DFT results

* low-density amorphous InGaZnO4 (5.24 g/cm³), O atom (neighbours Ga at 1.81 Å (which has 4 O), In at 2.06 Å (5 O), In at 2.11 Å (6 O); 2.13 Å from the defect) at an O vacancy (charge +2; the missing O was bonded to 1 In, 1 Ga and 1 Zn; nearest metals Ga at 2.4 Å, In at 2.5 Å, Zn at 2.6 Å, Ga at 2.8 Å and Zn at 3.3 Å), 1 eV broadening, energies calibrated against the measured ZnO peak: r²SCAN with a full core hole (remark: not checked against measurements; a learned potential made the glass) maximum cross-section σ_max of the 1st of 3 O K-edge absorption peaks 1.03 Mb, maximum cross-section σ_max of O K-edge absorption peak 2 of 3 0.96 Mb, O K-edge absorption cross section at the 3rd of 3 peaks 0.54 Mb
* amorphous In-Zn mixed oxide with a molar In-to-Zn ratio of 1:5, O atom (neighbours Zn at 1.93 Å (which has 4 O), Zn at 1.97 Å (4 O), In at 2.08 Å (5 O)), pristine, quenched model 1, 1 eV broadening, energies calibrated against the measured ZnO peak: r²SCAN with half a core hole (remark: not checked against measurements; a learned potential made the glass) maximum cross-section σ_max of the 1st of 2 O K-edge absorption peaks 1.31 Mb, maximum cross-section σ_max of O K-edge absorption peak 2 of 2 0.51 Mb
* amorphous Ga-Zn mixed oxide with a molar Ga-to-Zn ratio of 5:1, O atom (neighbours Ga at 1.89 Å (which has 5 O), Ga at 1.96 Å (6 O), Ga at 1.98 Å (5 O), Ga at 2.04 Å (5 O)), pristine, quenched model 8, 1 eV broadening, energies calibrated against the measured ZnO peak: LAK with a full core hole on r²SCAN geometries (remark: not checked against measurements; a learned potential made the glass) maximum cross-section σ_max of the 1st of 2 O K-edge absorption peaks 1.57 Mb, maximum cross-section σ_max of O K-edge absorption peak 2 of 2 0.83 Mb
* amorphous In-Ga-Zn oxide (In:Ga:Zn = 3:1:1), mean spectrum of 8 random O atoms, defect-free, quenched sample 5, 1 eV broadening, energy scale calibrated to ZnO's measured peak: r²SCAN with a full core hole (remark: not checked against measurements; a learned potential made the glass) maximum cross-section σ_max of the 1st of 2 O K-edge absorption peaks 0.96 Mb, maximum cross-section σ_max of O K-edge absorption peak 2 of 2 0.78 Mb